Calculated properties

According to r²SCAN, orthorhombic intermetallic CaNi6Cu6 (Immm) has a (ρλ)_max (worst transport axis) of 16.3 ×10⁻¹⁶ Ω m².